Task: estimate the r2SCAN result for a (100)-oriented CaNiRuGe2 surface (I-4m2) (4.0 Å film).
Answer: work function φ 4.38 eV

Task: estimate the optB86b-vdW result for Hf3TaSiC (Aem2) (remark: doubtful: it includes the strain energy of another functional's geometry).
Answer: formation enthalpy -0.44 eV/atom

Task: estimate the DD-r2SCANH result for As at the P position (site 1 of 2) in Sr3Al2P4 (C2/c) (1 in 16).
Answer: theoretical widest DOS gap near the Fermi level E_F 2.269 eV and theoretical highest occupied to lowest unoccupied eigenvalue gap 2.269 eV

Q: What does r2SCAN give for In at the Al position in Ni2Cu3Al3 (P-62m) (1 in 9)?
A: The substitutional energy is 1.26 eV.

Task: estimate the r2SCAN result for a (0001)-oriented Cr2Mn surface (P-3m1) (12.2 Å film) (remark: doubtful).
Answer: surface energy 3.56 J m-2

Task: estimate the PBEsol result for the (101) surface of TaCu5 (P4/mmm) (5.2 Å film).
Answer: surface energy 2.16 J m-2

Task: estimate the r2SCAN result for YAg5 (F-43m).
Answer: cell length a 7.755 angstrom

Task: estimate the rVV10 result for a sheet of TaW4S8Se2 (Cm) (1 layer).
Answer: formation enthalpy -0.77 eV/atom

Q: What does r2SCAN+SOC give for B2 PdIn?
A: The density of states within about 0.4 eV of the Fermi energy is 0.342 states/eV per atom.

Task: estimate the PBEsol result for a (110)-oriented MgInSnBi surface (P4mm) (9.7 Å film) (remark: doubtful).
Answer: density of states within about 0.2 eV of the Fermi energy 0.465 states/eV per atom

Task: estimate the PET-OMat-S (machine-learned potential) result for AlSnS2 (I4/mcm).
Answer: frequency of the lowest Γ-point optical mode (negative values denote imaginary frequencies) 48.68 cm⁻¹

Q: What does PBEsol+DMFT give for a (10-10)-oriented Sc3CoIn surface (P63/mmc) (11.8 Å film)?
A: The maximum dynamically screened moment of a d shell in the paramagnetic state is 0.000 μ_B, the maximum equal-time d-shell moment is 1.377 μ_B and the quasiparticle mass enhancement factor m*/m_b is 1.026.

Q: What does HSE06 give for a (101)-oriented TaCo4Al5 surface (P4/mmm) (11.1 Å film) (remark: doubtful: it includes the strain energy of another functional's geometry)?
A: The surface energy is 3.03 J m-2.

Q: What does PET-OMat-S (machine-learned potential) give for NdPdGe2 (Cmcm)?
A: The formation enthalpy is -0.79 eV/atom.

Q: What does r2SCAN give for the (100) surface of NbPd4 (I4/m) (15.6 Å film)?
A: The average nearest-neighbor distance ⟨d_NN⟩ is 2.709 angstrom, the height difference between the highest and lowest nuclei in the film is 14.91 angstrom and the shortest interatomic distance is 2.650 angstrom.

Task: estimate the r2SCAN result for a (100)-oriented HfPt2Cu surface (I4/mmm) (5.9 Å film).
Answer: average nearest-neighbor distance ⟨d_NN⟩ 2.732 angstrom, height difference between the highest and lowest nuclei in the film 4.079 angstrom and shortest interatomic distance 2.677 angstrom

Task: estimate the HSE12s result for a neutral Ca-on-Mg antisite in CaMg2Cu2 (I4/mmm) (25-atom cell).
Answer: density of states within about 0.4 eV of the Fermi energy 0.401 states/eV per atom

Task: estimate the HSE06 result for N at the O position (next to 2 La, 1 Lu and 1 Y) in La3Y2LuO9 (P3m1) (11.1% N).
Answer: cell length a 6.127 angstrom, c lattice constant 9.489 angstrom, doped-site bond distance d_avg, averaged over the 4 nearest neighbours 2.424 angstrom and volume change per atom 1.637 %

Q: What does HSE06 give for a (101)-oriented slab of VMo4Si3 (about 11 Å thick (on the ordered crystal's own axes))?
A: The theoretical band-gap energy is 0.00 eV.

Q: What does r2SCAN give for a neutral vanadium-site vacancy (site 3 of 3) in TiV3C2Ge2 (P3m1) (32-atom cell)?
A: The density of states within about 0.4 eV of the Fermi energy is 0.524 states/eV per atom.

Q: What does HSE12 give for La3Rh2Pt7 (C2/m)?
A: The density of states within about 0.4 eV of the Fermi energy is 0.458 states/eV per atom.

Task: estimate the HSE12s result for a 2D sheet of NpO2F2 (R-3m) (1 layer).
Answer: ionization potential (IP) 10.67 eV

Task: estimate the AM05 result for a neutral Ge-on-Sn antisite (site 2 of 5) in Sn5Ge2Si5 (P1) (24-atom cell, from the pure elements) (remark: doubtful: it includes the strain energy of another functional's geometry).
Answer: defect formation energy -0.08 eV

Q: What does WC give for the (110) surface of TiAu3Zn2 (P4/mmm) (10.8 Å film)?
A: The magnetic moment per atom is 0.18 μB per atom.